DFT results

Al3Au (Pm-3m)
functional: EAM (force field)
average volume per atom: 16.8 Å^3/atom